a Ge dangling bond (backed by three Si) with added Cl near the interface of SiO2 on relaxed Si0.75Ge0.25(001), 0.6 Å into the Si0.75Ge0.25 from interface 2 / r2SCAN meta-GGA (remark: one site in one model; the site was built around H, so may be tight; a lower structure may be missing; not checked against measurements) / binding energy (positive if bound) relative to a free Cl atom (charge 0 before and after) 3.25 eV / binding energy (positive if bound) relative to a free Cl atom (Fermi level at the VBM of Si0.75Ge0.25) 3.25 eV / binding energy (positive if bound) relative to a free Cl atom (Fermi level at mid-gap of Si0.75Ge0.25) 2.98 eV / binding energy (positive if bound) relative to a free Cl atom (Fermi level at the CBM of Si0.75Ge0.25) 2.65 eV